TiV$_2$Nb$_2$Cr$_2$ (space group C2/m) | hybrid DFT (HSE06) | formation energy from the elements: 0.33 eV atom⁻¹
MgCdTi$_2$N$_4$ (space group Pc) | AM05 (remark: doubtful: it includes the strain energy of another functional's geometry) | formation energy from the elements: -0.96 eV atom⁻¹
SrZrPd2 (space group P4/mmm) | r2SCAN+SOC (remark: doubtful: it includes the strain energy of another functional's geometry) | formation energy from the elements: -0.62 eV atom⁻¹
RbSbO$_2$ (space group C2/c) | DFT (r2SCAN) | formation energy from the elements: -1.63 eV atom⁻¹
FeCo$_2$Ni (space group P4mm) | PET-OMat-S (machine-learned potential) | formation energy from the elements: -0.01 eV atom⁻¹
CaSc4Ni5 (space group P4/mmm) | SevenNet-0 (machine-learned potential) | formation energy from the elements: -0.42 eV atom⁻¹
RbBrF6 (space group R-3m) | DFT-LDA (remark: doubtful: it includes the strain energy of another functional's geometry) | formation energy from the elements: -1.80 eV atom⁻¹
Hf$_2$TiTe$_6$ (space group P$\bar{3}$1m) | r2SCAN+D3(BJ) | formation energy from the elements: -0.92 eV atom⁻¹